Simulation summary

compound & space group & functional & mean atomic volume [A^3/atom] \\
\hline
Rh3Ag intermetallic & No. 123 & GGA-PBEsol & 14.3 \\